According to HSE06, Mn2Fe2N (P4/mmm) has a volume of 12.3 Å³/atom. At the HSE06 level, Nb4CoIr3 (I4/mmm) shows a calculated band gap of 0.00 eV. At the PET-MAD-S 1.6 (machine-learned potential) level, KAg3Se2 (P-3m1) shows an energy of formation of -0.47 eV/atom. According to N12, La₆Sb₂AsTe₃ (No. 12) has a density of states within about 0.4 eV of the Fermi level of 0.705 states/eV per atom and an energy of mixing from La2AsTe and La2SbTe in the P4/mmm structure of -2.588 meV/atom.